Computed values

With r2SCAN+D4, we obtain for SbAs2S3I3 (P21, monoclinic) a density ρ of 4.36 g/cc and a signed distance to the hull of all other phases (positive above) of 27 meV atom⁻¹.

With r2SCAN+U+rVV10, we obtain for MnCO3·2H2O (C2/c, monoclinic) a density ρ of 2.72 g/cc and a signed distance to the hull of all other phases (positive above) of 24 meV atom⁻¹.

With DFT-PBE, we obtain for Rb2LiNdH5 (P4/nmm, tetragonal) a density ρ of 3.43 g/cc, a signed distance to the hull of all other phases (positive above) of 23 meV atom⁻¹ and an electronic density of states at the Fermi level N(EF) of 0.11 per eV per atom.

Calculations on Sc3Fe2Si3 (Cmcm, orthorhombic) with DFT-PBE yield a density ρ of 4.36 g/cc, an E_coh of 5.24 eV per atom and an electronic density of states at the Fermi level N(EF) of 0.48 per eV per atom.

With r2SCAN+rVV10, we obtain for KNa2Sb (Fm-3m) a density ρ of 3.05 g/cc, a signed distance to the hull of all other phases (positive above) of -18 meV atom⁻¹ and an E_coh of 2.08 eV per atom.

With r2SCAN+U, we obtain for Ni2Ga2O5 (C2/m, monoclinic) a density ρ of 6.23 g/cc and a signed distance to the hull of all other phases (positive above) of 41 meV atom⁻¹.

Calculations on LiTa2W2B5 (P-1) with DFT-PBE yield a density ρ of 12.39 g/cc, an E_coh of 7.06 eV per atom and an electronic density of states at the Fermi level N(EF) of 0.32 per eV per atom.

With vdW-DF3-opt2, we obtain for GeSbAs2Te (P1) a density ρ of 6.08 g/cc, a signed distance to the hull of all other phases (positive above) of 61 meV atom⁻¹ and an electronic density of states at the Fermi level N(EF) of 0.02 per eV per atom.

In experiments on H5O2Cl (solid, P21/c), the density is 1.46 g/cm³. With optB86b-vdW, we obtain for H5O2Cl (P2/m, monoclinic) a density ρ of 1.32 g/cc.

In the lab, BiF5 (I4/m) shows a density of 5400 kg/m³ (298 K). With r2SCAN+D4, we obtain for BiF5 (Pmmn) a density ρ of 5.77 g/cc.

With DFT (r2SCAN), we obtain for La2Pt2Sn (P4/mbm, tetragonal) a density ρ of 10.56 g/cc, a signed distance to the hull of all other phases (positive above) of 15 meV atom⁻¹, an E_coh of 5.69 eV per atom and an electronic density of states at the Fermi level N(EF) of 0.45 per eV per atom.

With r2SCAN+U, we obtain for NaCo3O6 (Cm) a density ρ of 4.29 g/cc and a signed distance to the hull of all other phases (positive above) of 42 meV atom⁻¹.